First-principles data

DFT (LDA) run on ordered LiGa0.5Al0.5O2 (010) [C2/m, no. 12], 5.8 Å thick layer finished: EA = 3.52 eV
PBE+D3(BJ) run on alpha-SnO [P4/nmm], sheet, 1 layer finished: EA = 2.36 eV; vs experimental value: SnO (P4/nmm): electron affinity = 3.8 eV (printed film about 4 nm thick, UPS)
DFT-PBEsol run on BAlP2 (11-20) [R3m, no. 160], 7.0 Å thick layer finished: EA = 4.65 eV
DFT-PBE run on InAlPSb [R3m], (11-20) surface, 8.5 Å film finished: EA = 3.99 eV
DFT-PBE run on GaAlNAs [P3m1], (11-20) surface, 3.6 Å film finished: EA = 3.30 eV
DFT-PBEsol run on alpha-lithium aluminium oxide (11-20), 7.1 Å thick layer finished: EA = 2.47 eV
DFT-HSE06 run on Al2Si2O7, (001) slab, film thickness ~9 Å, plane indexed on the ordered lattice, Sc replacing the outermost Al atoms finished: EA = 1.17 eV
DFT-PBE run on Cs2PdC2 (11-20) [P-3m1, no. 164], 5.8 Å thick layer finished: EA = 0.71 eV